First-principles data

At the DFT (PBEsol) level, Al4Sb2AsP in P-42m shows a density of 3.773 g/cm³, a mean distance to the nearest neighbour of 2.483 Å, a lattice constant a of 5.856 Å, a lattice constant c of 5.869 Å, a mean distance from As to its 4 nearest neighbours of 2.495 Å and a mean distance from Sb to its 4 nearest neighbours of 2.620 Å. According to PBE+D3(BJ), ordered Zr0.5Ti0.5Cl4 in P2, monoclinic has a density of 2.681 g/cm³, a mean distance to the nearest neighbour of 2.326 Å, a lattice constant a of 6.061 Å, a lattice constant b of 7.317 Å, a lattice constant c of 6.206 Å and a β of the conventional cell of 107.9 °. According to r2SCAN meta-GGA, lithium bismuthate in R-3, rhombohedral has a density of 7.050 g/cm³, a mean distance to the nearest neighbour of 2.089 Å, a lattice constant a of 5.457 Å, a lattice constant c of 14.46 Å and a mean distance from Li to its 6 nearest neighbours of 2.249 Å. According to DFT (PBE), In3Al3P3SbAs2 in Pm, monoclinic has a density of 4.247 g/cm³, a mean distance to the nearest neighbour of 2.502 Å, a lattice constant a of 5.849 Å, a lattice constant b of 4.157 Å, a lattice constant c of 12.71 Å and a β of the conventional cell of 90.10 °.